r²SCAN predicts that SiPN3 in Pmn21 has a mass density of 3.01 g/cm³, an energy relative to competing phases of 61 meV/atom and a cohesion energy of 5.25 eV atom⁻¹.
r2SCAN+U predicts that KNi3(PO4)(P2O7) in P21/c has a mass density of 3.98 g/cm³ and an energy relative to competing phases of -6 meV/atom.
r²SCAN gives Li8As2Te in R-3m a mass density of 2.82 g/cm³, an energy relative to competing phases of 15 meV/atom and a cohesion energy of 2.78 eV atom⁻¹.
r²SCAN predicts that Y4Pd3Al16 in P4/mmm has a mass density of 4.35 g/cm³, an energy relative to competing phases of 23 meV/atom, a cohesion energy of 4.35 eV atom⁻¹ and an electronic DOS g(E_F) of 0.19 per eV per atom.